Computed values

According to r²SCAN + spin-orbit coupling, positive charge carriers (holes) in Sr$_{2}$NdTaO$_{6}$ (P2$_{1}$/c) (remark: The holes are so heavy that they may hop rather than move in bands, which the calculation assumes) has a Seebeck coefficient at 600 K (doping 1e+18 per cm³) of 842 μV/K, a Seebeck coefficient at 600 K (doping 1e+19 per cm³) of 643 μV/K, a Seebeck coefficient at 600 K (doping 1e+20 per cm³) of 445 μV/K and a Seebeck coefficient at 600 K (doping 1e+21 per cm³) of 246 μV/K. According to r²SCAN + spin-orbit coupling, positive charge carriers (holes) in Cu$_{2}$HfTe$_{3}$ (C2/m) (remark: The undoped crystal's own electrons and holes change the coefficient by 10 μV/K or more up to 10¹⁹ per cm³ at 300 K, up to 10¹⁹ at 600 K and up to 10²⁰ at 900 K, and the second set's often at heavier doping and lower temperature too. Those values, of which some even have their sign reversed, hang on the gap, and on giving electrons and holes the same relaxation time. r2SCAN usually makes a gap too narrow. HSE06 gives these bands a gap of 0.41 eV) has a Seebeck coefficient at 600 K (doping 1e+18 per cm³) of 19 μV/K, a Seebeck coefficient at 600 K (doping 1e+19 per cm³) of 74 μV/K, a Seebeck coefficient at 600 K (doping 1e+20 per cm³) of 111 μV/K and a Seebeck coefficient at 600 K (doping 1e+21 per cm³) of 53 μV/K. At the r²SCAN + spin-orbit coupling level, positive charge carriers (holes) in Cu$_{4}$HfS$_{4}$ (I$\bar{4}$2m) shows a Seebeck coefficient at 600 K (doping 1e+18 per cm³) of 790 μV/K, a Seebeck coefficient at 600 K (doping 1e+19 per cm³) of 592 μV/K, a Seebeck coefficient at 600 K (doping 1e+20 per cm³) of 397 μV/K and a Seebeck coefficient at 600 K (doping 1e+21 per cm³) of 216 μV/K. At the HSE06 + spin-orbit coupling level, conduction electrons in tetragonal LiHgPO₄ (P4̄2₁m, No. 113) shows a Seebeck coefficient at 600 K (doping 1e+18 per cm³) of -480 μV/K, a Seebeck coefficient at 600 K (doping 1e+19 per cm³) of -286 μV/K and a Seebeck coefficient at 600 K (doping 1e+20 per cm³) of -116 μV/K. At the HSE06 + spin-orbit coupling level, holes in BeGeAsP (Cc) shows a Seebeck coefficient at 600 K (doping 1e+18 per cm³) of 541 μV/K, a Seebeck coefficient at 600 K (doping 1e+19 per cm³) of 348 μV/K, a Seebeck coefficient at 600 K (doping 1e+20 per cm³) of 183 μV/K and a Seebeck coefficient at 600 K (doping 1e+21 per cm³) of 71 μV/K. According to r²SCAN + spin-orbit coupling, holes in C12H12Br2CdN2O2 (P-1) (remark: The holes are so heavy that they may hop rather than move in bands, which the calculation assumes) has a Seebeck coefficient at 600 K (doping 1e+18 per cm³) of 761 μV/K, a Seebeck coefficient at 600 K (doping 1e+19 per cm³) of 563 μV/K, a Seebeck coefficient at 600 K (doping 1e+20 per cm³) of 364 μV/K and a Seebeck coefficient at 600 K (doping 1e+21 per cm³) of 164 μV/K. According to r²SCAN + spin-orbit coupling, holes in K5La4Si4O16F (I-4) (remark: The holes are so heavy that they may hop rather than move in bands, which the calculation assumes) has a Seebeck coefficient at 600 K (doping 1e+18 per cm³) of 849 μV/K, a Seebeck coefficient at 600 K (doping 1e+19 per cm³) of 650 μV/K, a Seebeck coefficient at 600 K (doping 1e+20 per cm³) of 452 μV/K and a Seebeck coefficient at 600 K (doping 1e+21 per cm³) of 255 μV/K. According to r²SCAN + spin-orbit coupling, electrons in the conduction band of Yb$_{4}$Mg$_{3}$H$_{14}$ (P$\bar{6}$2m) (remark: The undoped crystal's own electrons and holes change the coefficient by 10 μV/K or more up to 10¹⁸ per cm³ at 300 K, up to 10²⁰ at 600 K and up to 10²⁰ at 900 K, and the second set's often at heavier doping and lower temperature too. Those values hang on the gap, and on giving electrons and holes the same relaxation time. r2SCAN usually makes a gap too narrow. HSE06 gives these bands a gap of 1.83 eV) has a Seebeck coefficient at 600 K (doping 1e+18 per cm³) of -336 μV/K, a Seebeck coefficient at 600 K (doping 1e+19 per cm³) of -332 μV/K, a Seebeck coefficient at 600 K (doping 1e+20 per cm³) of -284 μV/K and a Seebeck coefficient at 600 K (doping 1e+21 per cm³) of -129 μV/K. According to HSE06 + spin-orbit coupling, electrons in the conduction band of Na$_{2}$SnGe$_{2}$O$_{6}$(OH)$_{2}$ (P$\bar{1}$) has a Seebeck coefficient at 600 K (doping 1e+18 per cm³) of -470 μV/K, a Seebeck coefficient at 600 K (doping 1e+19 per cm³) of -276 μV/K and a Seebeck coefficient at 600 K (doping 1e+20 per cm³) of -107 μV/K. At the r²SCAN + spin-orbit coupling level, positive charge carriers (holes) in ordered CaTe$_{0.8}$S$_{0.2}$ (Immm) shows a Seebeck coefficient at 600 K (doping 1e+18 per cm³) of 496 μV/K, a Seebeck coefficient at 600 K (doping 1e+19 per cm³) of 303 μV/K, a Seebeck coefficient at 600 K (doping 1e+20 per cm³) of 143 μV/K and a Seebeck coefficient at 600 K (doping 1e+21 per cm³) of 47 μV/K. At the r²SCAN + spin-orbit coupling level, electrons in the conduction band of simmonsite (Na$_{2}$LiAlF$_{6}$) shows a Seebeck coefficient at 600 K (doping 1e+18 per cm³) of -516 μV/K, a Seebeck coefficient at 600 K (doping 1e+19 per cm³) of -319 μV/K and a Seebeck coefficient at 600 K (doping 1e+20 per cm³) of -140 μV/K. According to HSE06 + spin-orbit coupling, electrons in the conduction band of AgIn$_{3}$Se$_{5}$ (P1) has a Seebeck coefficient at 600 K (doping 1e+18 per cm³) of -330 μV/K, a Seebeck coefficient at 600 K (doping 1e+19 per cm³) of -152 μV/K and a Seebeck coefficient at 600 K (doping 1e+20 per cm³) of -48 μV/K. At the r²SCAN + spin-orbit coupling level, positive charge carriers (holes) in CsSnPS$_{4}$ (Pnma) shows a Seebeck coefficient at 600 K (doping 1e+18 per cm³) of 673 μV/K, a Seebeck coefficient at 600 K (doping 1e+19 per cm³) of 474 μV/K, a Seebeck coefficient at 600 K (doping 1e+20 per cm³) of 275 μV/K and a Seebeck coefficient at 600 K (doping 1e+21 per cm³) of 74 μV/K. According to HSE06 + spin-orbit coupling, holes in AgZn3GaS5 (P1) has a Seebeck coefficient at 600 K (doping 1e+18 per cm³) of 678 μV/K, a Seebeck coefficient at 600 K (doping 1e+19 per cm³) of 481 μV/K, a Seebeck coefficient at 600 K (doping 1e+20 per cm³) of 288 μV/K and a Seebeck coefficient at 600 K (doping 1e+21 per cm³) of 119 μV/K. According to HSE06 + spin-orbit coupling, electrons in the conduction band of BaPt$_{2}$S$_{4}$ (P2$_{1}$/m) has a Seebeck coefficient at 600 K (doping 1e+18 per cm³) of -628 μV/K, a Seebeck coefficient at 600 K (doping 1e+19 per cm³) of -429 μV/K, a Seebeck coefficient at 600 K (doping 1e+20 per cm³) of -233 μV/K and a Seebeck coefficient at 600 K (doping 1e+21 per cm³) of -65 μV/K. At the r²SCAN + spin-orbit coupling level, holes in Ag2CdSnSe4 (I-42m) (remark: The undoped crystal's own electrons and holes change the coefficient by 10 μV/K or more up to 10¹⁸ per cm³ at 300 K, up to 10¹⁹ at 600 K and up to 10²⁰ at 900 K, and the second set's often at heavier doping and lower temperature too. Those values, of which some even have their sign reversed, hang on the gap, and on giving electrons and holes the same relaxation time. r2SCAN usually makes a gap too narrow. HSE06 gives these bands a gap of 0.65 eV) shows a Seebeck coefficient at 600 K (doping 1e+18 per cm³) of -86 μV/K, a Seebeck coefficient at 600 K (doping 1e+19 per cm³) of 199 μV/K, a Seebeck coefficient at 600 K (doping 1e+20 per cm³) of 250 μV/K and a Seebeck coefficient at 600 K (doping 1e+21 per cm³) of 117 μV/K.